Simulation summary

## monoclinic Hf$_2$SnTe$_3$H$_6$ (space group Cm)
TM results
volume per atom: 14.3 Å3/atom

## tetragonal InGa$_4$N$_5$ (space group I-4m2)
HSE06 results
volume per atom: 12.1 Å3/atom

## trigonal Bi$_2$GeSb$_2$Te$_7$ (space group P-3m1)
rVV10 results
volume per atom: 34.0 Å3/atom

## tetragonal Al$_6$PAs$_5$ (space group P-4m2), at 1 GPa
GFN1-xTB (tight binding) results
volume per atom: 21.3 Å3/atom

## Ge3SiO8 (space group Pmmm)
rigid-ion Morse (force field) results
volume per atom: 9.1 Å3/atom

## orthorhombic ScInO$_3$ (space group Pmn2$_1$)
r2SCAN results
volume per atom: 11.1 Å3/atom

## zinc-blende BeSe, +1% biaxial strain in the (001) plane
GFN1-xTB (tight binding) results
volume per atom: 17.2 Å3/atom

## DyKTe2 (space group R-3m, #166)
r2SCAN results
volume per atom: 35.9 Å3/atom